First-principles data

We ran PET-OMAD-S+D3(BJ) (machine-learned potential) on SnWO5 (I4mm) and found that its softest optical mode frequency at q = 0 (negative if unstable) is -158.2 cm-1.
We ran SevenNet-l3i5 (machine-learned potential) on trigonal Hf<sub>3</sub>V<sub>3</sub>Al<sub>6</sub>C<sub>10</sub> (P-3m1, trigonal) and found that its softest optical mode frequency at q = 0 (negative if unstable) is 39.74 cm-1.
We ran DFT (PBE) on orthorhombic Ti<sub>4</sub>GaAl<sub>3</sub> (Pmmm, orthorhombic) and found that its softest optical mode frequency at q = 0 (negative if unstable) is 128.4 cm-1.
We ran PET-OMat-S (machine-learned potential) on rhombohedral Zr<sub>2</sub>WSiO<sub>8</sub> (R3m, rhombohedral) and found that its softest optical mode frequency at q = 0 (negative if unstable) is -102.7 cm-1.
When cubic LuIn<sub>3</sub> (Pm-3m, cubic) is calculated with DFT (PBEsol), the softest optical mode frequency at q = 0 (negative if unstable) is 90.10 cm-1.
We ran MACE-MPA-0 (machine-learned potential) on cubic Li<sub>2</sub>NiIn (F-43m, cubic) and found that its softest optical mode frequency at q = 0 (negative if unstable) is 140.9 cm-1.
When rhombohedral lithium scandium tetrafluoride (LiScF<sub>4</sub>) (R-3m, rhombohedral) is calculated with SevenNet-0 (machine-learned potential), the softest optical mode frequency at q = 0 (negative if unstable) is -160.2 cm-1.
We ran PET-OMat-S (machine-learned potential) on NiIn<sub>2</sub>O<sub>4</sub> spinel and found that its softest optical mode frequency at q = 0 (negative if unstable) is 74.58 cm-1.
When a 2D form of Bi<sub>2</sub>Sb<sub>2</sub>SeS<sub>3</sub>Te<sub>2</sub> is calculated with DFT (PBEsol), the softest optical mode frequency at q = 0 (negative if unstable) is 30.33 cm-1.
We ran DFT (PBE) on a 2D form of antimony telluride (Sb<sub>2</sub>Te<sub>3</sub>) (biaxial strain ε<sub>∥</sub> = +1%) and found that its softest optical mode frequency at q = 0 (negative if unstable) is 44.19 cm-1.
We ran DFT (PBE) on wurtzite indium antimonide and found that its softest optical mode frequency at q = 0 (negative if unstable) is 24.48 cm-1.
When ZnS (phase not stated) is measured, the electronic permittivity is 5.13 (single crystal, square of refractive index extrapolated to long wavelength, prism refraction) and the refractive index is 2.356 (Ag-activated). When ZnS (wurtzite, P63mc) is measured, the size of the birefringence is 0.004 (single crystal, at 1400 nm). When 15R-ZnS (R3m) is calculated with DFT (PBEsol), the softest optical mode frequency at q = 0 (negative if unstable) is 48.17 cm-1, the orientationally averaged electronic relative permittivity ε<sub>r</sub>,∞ is 6.071, the directionally averaged long-wavelength refractive index is 2.464 and the signed birefringence (n<sub>ε</sub> − n<sub>ω</sub>) is 0.011.
We ran MACE-MPA-0 (machine-learned potential) on MoIrSi (F-43m) and found that its softest optical mode frequency at q = 0 (negative if unstable) is 224.7 cm-1.
We ran PET-OMAD-S (machine-learned potential) on rhombohedral RbYS<sub>2</sub> (R-3m, rhombohedral) ((11-20) in-plane biaxial strain of -2%) and found that its softest optical mode frequency at q = 0 (negative if unstable) is 81.91 cm-1.
We ran DFT (PBEsol) on monoclinic magnesium acetylide (MgC<sub>2</sub>) (C2/c, monoclinic) and found that its softest optical mode frequency at q = 0 (negative if unstable) is 106.8 cm-1.
When B2 NiAl (Pm-3m) (+0.8% biaxial strain in the (110) plane) is calculated with DFT (PBEsol), the softest optical mode frequency at q = 0 (negative if unstable) is 287.5 cm-1.
When hexagonal Ga<sub>2</sub>AlN<sub>3</sub> (P6<sub>3</sub>mc, hexagonal) ([0001]–[11-20] shear strain: +2.25%) is calculated with DFT (PBEsol), the softest optical mode frequency at q = 0 (negative if unstable) is 79.52 cm-1, the orientationally averaged electronic relative permittivity ε<sub>r</sub>,∞ is 5.350 and the directionally averaged long-wavelength refractive index is 2.313.
When 1T-niobium ditelluride (P-3m1, trigonal) ((0001) in-plane biaxial strain of +1.5%) is calculated with PBE+D3(BJ), the softest optical mode frequency at q = 0 (negative if unstable) is 112.1 cm-1.
When trigonal InGa<sub>3</sub>Se<sub>3</sub>S (P3m1, trigonal) (external pressure of 4 GPa) is calculated with r2SCAN+rVV10, the softest optical mode frequency at q = 0 (negative if unstable) is 32.43 cm-1.
We ran DFT (PBE) on θ-TaN (P-6m2) (+2.4% uniaxial strain along [0001]) and found that its softest optical mode frequency at q = 0 (negative if unstable) is 488.6 cm-1.
We ran SevenNet-0 (machine-learned potential) on orthorhombic Ir<sub>2</sub>NiCuAl<sub>8</sub> (C222, orthorhombic) and found that its softest optical mode frequency at q = 0 (negative if unstable) is 36.95 cm-1.
We ran DFT (PBEsol) on tetragonal Zr<sub>3</sub>HfO<sub>8</sub> (P-4m2, tetragonal) and found that its softest optical mode frequency at q = 0 (negative if unstable) is 45.07 cm-1.
We ran DFT-LDA on trigonal titanium disulfide (TiS<sub>2</sub>) (P-3m1, trigonal) ((0001) in-plane biaxial strain of +0.5%) and found that its softest optical mode frequency at q = 0 (negative if unstable) is 168.7 cm-1.
When rhombohedral SrCaF<sub>4</sub> (R-3m, rhombohedral) ((0001) in-plane biaxial strain of -1.5%) is calculated with DFT (PBE), the softest optical mode frequency at q = 0 (negative if unstable) is 116.2 cm-1.
When B2 NiMn (Pm-3m, cubic) ((001) in-plane biaxial strain of -1%) is calculated with MEAM (force field), the softest optical mode frequency at q = 0 (negative if unstable) is 279.6 cm-1.
When cubic perovskite barium stannate (ε = +1% along [111], all other strain components zero) is calculated with rigid-ion Morse (force field), the softest optical mode frequency at q = 0 (negative if unstable) is 135.0 cm-1.
In the lab, KTa0.5Nb0.5O3 (alloy) shows a refractive index of 2.275 (film, at 488 nm). When tetragonal K<sub>2</sub>TaNbO<sub>6</sub> (P4/mmm, tetragonal) is calculated with DFT (PBEsol), the softest optical mode frequency at q = 0 (negative if unstable) is -172.5 cm-1, the orientationally averaged electronic relative permittivity ε<sub>r</sub>,∞ is 6.019 and the directionally averaged long-wavelength refractive index is 2.454.
When RuO2 (P42/mnm) (+0.5% uniaxial strain along [001]) is calculated with GFN1-xTB (tight binding), the softest optical mode frequency at q = 0 (negative if unstable) is 151.4 cm-1.
When trigonal Hf<sub>2</sub>P<sub>2</sub>S (P-3m1, trigonal) is calculated with PET-OMat-S+D3(BJ) (machine-learned potential), the softest optical mode frequency at q = 0 (negative if unstable) is 45.37 cm-1.
When hcp titanium ((0001) in-plane biaxial strain of +2.4%) is calculated with DFT (PBE), the softest optical mode frequency at q = 0 (negative if unstable) is 133.2 cm-1.
When cubic LiCuBi (F-43m, cubic) is calculated with DFT (PBEsol), the softest optical mode frequency at q = 0 (negative if unstable) is 126.4 cm-1.
When hexagonal boron nitride (BN) (P-6m2, hexagonal) ((0001) biaxial strain, ε<sub>∥</sub> = -2.4%, ε<sub>⊥</sub> = 0) is calculated with r2SCAN+rVV10, the softest optical mode frequency at q = 0 (negative if unstable) is 53.39 cm-1.